Computed values

## Zn4PF5 (Cmcm)
r2SCAN+rVV10 results
ρ<sub>calc</sub>: 4.59 g/cm³
energy relative to competing phases: 58 meV atom⁻¹
atomisation energy per atom: 3.44 eV/atom

## Ag3ZnO2 (P63/mmc)
r²SCAN results
ρ<sub>calc</sub>: 8.89 g/cm³
energy relative to competing phases: 146 meV atom⁻¹
atomisation energy per atom: 3.11 eV/atom
electronic density of states at the Fermi level N(E<sub>F</sub>): 0.36 per eV per atom

## Ca4AgO5 (I4/m)
r²SCAN results
ρ<sub>calc</sub>: 4.29 g/cm³
energy relative to competing phases: 40 meV atom⁻¹
atomisation energy per atom: 5.12 eV/atom
electronic density of states at the Fermi level N(E<sub>F</sub>): 0.45 per eV per atom

## Ba<sub>2</sub>Sn (No. 225)
r²SCAN results
ρ<sub>calc</sub>: 4.37 g/cm³
energy relative to competing phases: 44 meV atom⁻¹
atomisation energy per atom: 3.17 eV/atom